Calculated properties

Within HISS, a sheet of Sn3ZnO4 (Amm2) (2 layers) is found to have a calculated lowest direct band-gap energy E_dir of 2.851 eV and a hole effective mass (harmonic mean over directions) of 0.861 mₑ.

The point defect Co_i^{0} in Sc3CoIn2 (P4/mmm) (24-atom host supercell, chemical potentials taken from the elemental phases) was studied in r2SCAN, where its E_form equals 1.70 eV.